hybrid DFT (HSE06) gives CaHo<sub>2</sub>S<sub>4</sub> (Pnma) (remark: 4f levels left out) a computed min. direct gap of 2.41 eV.
r²SCAN+rVV10 predicts that La<sub>3</sub>PSb (Pnma) has a total spin magnetic moment with spin-orbit coupling of 0.92 μB per formula unit.
hybrid DFT (HSE06) gives Rh<sub>3</sub>Te<sub>4</sub> (Fd-3m) a computed E<sub>gap</sub> of 0.0 eV. In experiments on Rh3Te4 (Cr3S4 type, C2/m), the band gap is 0 eV (metallic, no gap).
DFT (r2SCAN) gives Cu<sub>3</sub>Ni<sub>4</sub>V (I4/mmm) a real relative permittivity (n² − k²) at 633 nm of -16 and a dielectric loss factor ε″ at 633 nm wavelength of 31.
r²SCAN with spin–orbit coupling gives YCuS2 (P3m1) a spin-orbit-induced spin splitting in the valence band of 0.00 meV, an energy separation of the spin-split conduction bands of 0.00 meV and a coefficient α of the linear-in-k spin splitting in the conduction band of 0.06 eV Å.
DFT (r2SCAN) predicts that SSc<sub>2</sub>Se (P6<sub>3</sub>/mmc) has a distance between the nearest scandium and sulfur atoms of 2.56 Å and a distance between the nearest scandium and selenium atoms of 2.78 Å.
DFT (r2SCAN) gives Sr2In3Sn (Cm) a computed E<sub>g</sub>^SOC of 0.00 eV.
DFT (r2SCAN) gives CuScSi<sub>2</sub> (Cmcm) a scandium 3d occupation number per atom of 2.0, an E<sub>F</sub>-referenced center of mass of the occupied Sc 3d partial DOS of -2.54 eV, a copper 3d occupation number per atom of 9.7, an E<sub>F</sub>-referenced center of mass of the occupied Cu 3d partial DOS of -4.41 eV, a silicon 3p occupation number per atom of 3.2 and an E<sub>F</sub>-referenced center of mass of the occupied Si 3p partial DOS of -4.60 eV.